formula & space group & case & theory & remark & surface energy [J/m2] \\
\hline
LaSnO & P4/nmm & (100) surface, 4.0 Å film & HSE06 hybrid DFT & doubtful: it includes the strain energy of another functional's geometry & 0.68 \\
Nb4AlB & P4/mcc & (101) surface, 3.9 Å film & r²SCAN+rVV10 & - & 2.72 \\
La$_2$Ni & C2/m, No. 12 & (110) surface, 14.0 Å film & BLYP & doubtful: it includes the strain energy of another functional's geometry & 0.79 \\
Fr$_2$TaCl$_6$ & Fm$\bar{3}$m, No. 225 & (111) surface, 18.0 Å film & DFT (PBEsol) & - & 0.07 \\
Tl$_2$ReCl$_2$Br$_4$ & C2/m, No. 12 & (110) surface, 5.7 Å film & HSE06 hybrid DFT & not the ground state & 0.03 \\
Y$_3$CuZn$_2$ & P4/mmm, No. 123 & (101) surface, 9.9 Å film & SG4 & doubtful: it includes the strain energy of another functional's geometry & 1.43 \\
Au$_4$Ag$_3$In$_2$ & C2/m, No. 12 & (001) surface, 8.4 Å film & PET-MAD-S 1.6 (machine-learned potential) & - & 0.92 \\
alpha-UO3 & P-3m1 & (10-10) surface, 9.8 Å film & SevenNet-0 (machine-learned potential) & - & 0.47 \\
Au4Cu3 & I4/mmm & (100) surface, 5.8 Å film & r2SCAN meta-GGA & - & 1.16 \\
Y$_3$Te$_2$S$_2$ & C2/m, No. 12 & (001) surface, 7.2 Å film & PET-OMat-S (machine-learned potential) & - & 0.31 \\
TiNb & P4/mmm & (110) surface, 14.5 Å film & HSE06 hybrid DFT & doubtful: it includes the strain energy of another functional's geometry & 2.21 \\
HfNi$_2$Ga & Fm$\bar{3}$m, No. 225 & (110) surface, 8.5 Å film & HSE06 hybrid DFT & doubtful: it includes the strain energy of another functional's geometry & 1.77 \\
PdCuAsO & P4/nmm, No. 129 & (100) surface, 7.8 Å film & vdW-DF3-opt1 & doubtful: it includes the strain energy of another functional's geometry & 0.77 \\
CsClF & I4/mmm, No. 139 & (110) surface, 6.0 Å film & r²SCAN+SOC & doubtful: it includes the strain energy of another functional's geometry & 0.12 \\
BaPdZn2 & R3m & (11-20) surface, 8.8 Å film & DFT (PBEsol) & - & 0.82 \\
MoFe$_2$Al & Fm$\bar{3}$m, No. 225 & (110) surface, 4.1 Å film & PET-OMat-S (machine-learned potential) & not the ground state & 2.22 \\
Zr6Ru5Pd & Immm & (001) surface, 13.8 Å film & r2SCAN meta-GGA & - & 2.07 \\
PtPdIn & C2/m, No. 12 & (010) surface, 4.1 Å film & HSE06 hybrid DFT & doubtful: it includes the strain energy of another functional's geometry & 1.43 \\
Sr3Ga4 & Immm & (100) surface, 4.3 Å film & HSE06 hybrid DFT & doubtful: it includes the strain energy of another functional's geometry & 0.67 \\
Al5As3Sb2 & Cm & (010) surface, 8.3 Å film & DFT (PBEsol) & - & 0.68 \\
Ir$_3$Co$_4$ & I4/mmm, No. 139 & (001) surface, 12.2 Å film & PET-OMat-S (machine-learned potential) & - & 2.64 \\
BaCuSn & P4/nmm, No. 129 & (100) surface, 4.7 Å film & PET-OMAD-S (machine-learned potential) & - & 0.57 \\
YScMn$_2$CSi$_2$ & Cm, No. 8 & (010) surface, 7.4 Å film & PET-OMat-S (machine-learned potential) & - & 1.95 \\
UAs & Pm$\bar{3}$m, No. 221 & (110) surface, 7.3 Å film & DFT-LDA & doubtful: it includes the strain energy of another functional's geometry & 1.29 \\
BaMg$_2$AuZn & I4mm, No. 107 & (100) surface, 4.5 Å film & HSE06 hybrid DFT & doubtful: it includes the strain energy of another functional's geometry & 0.65 \\
Ti$_5$PtZn$_2$ & I4/mmm, No. 139 & (100) surface, 5.7 Å film & DFT (PBEsol) & - & 2.02 \\
Ba$_2$As & I4/mmm, No. 139 & (100) surface, 9.8 Å film & HSE06 hybrid DFT & doubtful: it includes the strain energy of another functional's geometry & 0.23 \\
ScHf$_3$C$_2$S$_2$ & P3m1, No. 156 & (11$\bar{2}$0) surface, 8.4 Å film & DFT (PBEsol) & - & 2.48 \\
SrMgPd4Sn2 & R-3m & (11-20) surface, 4.5 Å film & HSE06 hybrid DFT & doubtful: it includes the strain energy of another functional's geometry & 0.88 \\
ScHfAu4 & C2/m & (010) surface, 3.5 Å film & r²SCAN+SOC & doubtful: it includes the strain energy of another functional's geometry & 1.67 \\
PtPdNi2 & R-3m & (11-20) surface, 8.0 Å film & GAM & doubtful: it includes the strain energy of another functional's geometry & 1.70 \\
SrCuAs & P$\bar{6}$m2, No. 187 & (11$\bar{2}$0) surface, 10.4 Å film & r2SCAN meta-GGA & - & 0.95 \\